Simulation summary

1. Bi1 In5 Mg6 in No. 65: r²SCAN In 5s electron count per atom (filled states) 1.5, occupied In 5s band centre relative to EF -5.38 eV, In 5p electron count per atom (filled states) 2.8, occupied In 5p band centre relative to EF -2.98 eV, Bi 6s electron count per atom (filled states) 1.9, occupied Bi 6s band centre relative to EF -11.16 eV
2. Ag1 Ba6 Pt1 Rh2 in No. 146: r²SCAN Ba 5p electron count per atom (filled states) 6.0, occupied Ba 5p band centre relative to EF -13.89 eV, Rh 4d electron count per atom (filled states) 9.1, occupied Rh 4d band centre relative to EF -1.56 eV, Pt 5d electron count per atom (filled states) 9.5, occupied Pt 5d band centre relative to EF -2.84 eV
3. Ge1 Mn1 O4 in No. 109: r²SCAN+U Mn 3d electron count per atom (filled states) 4.7, mean energy of the filled manganese 3d states measured from the valence band edge -4.43 eV, Ge 4s electron count per atom (filled states) 0.6, mean energy of the filled germanium 4s states measured from the valence band edge -8.30 eV, Ge 4p electron count per atom (filled states) 0.9, mean energy of the filled germanium 4p states measured from the valence band edge -5.40 eV
4. Ga1 O6 Sc1 Te1 in No. 163: r²SCAN Sc 3d electron count per atom (filled states) 1.0, mean energy of the filled scandium 3d states measured from the valence band edge -2.70 eV, Ga 4s electron count per atom (filled states) 0.5, mean energy of the filled gallium 4s states measured from the valence band edge -5.49 eV, Ga 4p electron count per atom (filled states) 0.7, mean energy of the filled gallium 4p states measured from the valence band edge -3.57 eV
5. Mg1 Ni1 O9 P2 Sn1 in No. 62: r²SCAN+U Ni 3d electron count per atom (filled states) 8.2, mean energy of the filled nickel 3d states measured from the valence band edge -2.43 eV, Sn 5s electron count per atom (filled states) 0.6, mean energy of the filled tin 5s states measured from the valence band edge -8.11 eV, Sn 5p electron count per atom (filled states) 0.9, mean energy of the filled tin 5p states measured from the valence band edge -5.75 eV
6. Mg3Ti2TaN6 in C2/m: r²SCAN Ti 3d electron count per atom (filled states) 2.3, occupied Ti 3d band centre relative to EF -4.54 eV, Ta 5d electron count per atom (filled states) 2.8, occupied Ta 5d band centre relative to EF -5.59 eV, N 2p electron count per atom (filled states) 4.5, occupied N 2p band centre relative to EF -4.58 eV
7. C13H13AgN6O4 in No. 2: r²SCAN+rVV10 N 2p electron count per atom (filled states) 3.0, mean energy of the filled nitrogen 2p states measured from the valence band edge -5.71 eV, H 1s electron count per atom (filled states) 0.6, mean energy of the filled hydrogen 1s states measured from the valence band edge -6.12 eV
8. ScMgZnSn in Pmmm: r²SCAN Sc 3d electron count per atom (filled states) 2.3, occupied Sc 3d band centre relative to EF -1.79 eV, Zn 3d electron count per atom (filled states) 10, occupied Zn 3d band centre relative to EF -7.52 eV, Sn 5s electron count per atom (filled states) 1.6, occupied Sn 5s band centre relative to EF -7.95 eV
9. Bi2 In9 Mg1 in No. 123: r²SCAN In 5s electron count per atom (filled states) 1.4, occupied In 5s band centre relative to EF -4.65 eV, In 5p electron count per atom (filled states) 1.8, occupied In 5p band centre relative to EF -3.48 eV, Bi 6s electron count per atom (filled states) 1.8, occupied Bi 6s band centre relative to EF -10.65 eV
10. In3 Ni1 Sc8 in No. 186: r²SCAN In 5p electron count per atom (filled states) 2.9, occupied In 5p band centre relative to EF -2.09 eV
11. Hf2 Pd3 in No. 12: r²SCAN Hf 5d electron count per atom (filled states) 2.9, occupied Hf 5d band centre relative to EF -2.63 eV, Pd 4d electron count per atom (filled states) 9.2, occupied Pd 4d band centre relative to EF -3.64 eV
12. Ga2 La8 Ru1 in No. 12: r²SCAN Ga 4s electron count per atom (filled states) 1.2, occupied Ga 4s band centre relative to EF -5.85 eV, Ga 4p electron count per atom (filled states) 2.1, occupied Ga 4p band centre relative to EF -1.37 eV
13. Ga1 Hf2 Zn3 in No. 69: r²SCAN Ga 4p electron count per atom (filled states) 3.1, occupied Ga 4p band centre relative to EF -3.11 eV
14. C7H5KOS in C2/c: r²SCAN+rVV10 O 2p electron count per atom (filled states) 4.6, mean energy of the filled oxygen 2p states measured from the valence band edge -3.54 eV, S 3p electron count per atom (filled states) 4.5, mean energy of the filled sulfur 3p states measured from the valence band edge -1.04 eV
15. C13H11CuNO4 in No. 9: r²SCAN+rVV10 N 2p electron count per atom (filled states) 3.5, mean energy of the filled nitrogen 2p states measured from the valence band edge -5.07 eV, H 1s electron count per atom (filled states) 0.6, mean energy of the filled hydrogen 1s states measured from the valence band edge -6.53 eV, Cu 3d electron count per atom (filled states) 9.2, mean energy of the filled copper 3d states measured from the valence band edge -2.23 eV
16. Pt1 Rh2 Te6 in No. 162: r²SCAN+rVV10 Pt 5d electron count per atom (filled states) 8.9, occupied Pt 5d band centre relative to EF -3.88 eV, Rh 4d electron count per atom (filled states) 8.4, occupied Rh 4d band centre relative to EF -2.62 eV, Te 5s electron count per atom (filled states) 1.8, occupied Te 5s band centre relative to EF -11.54 eV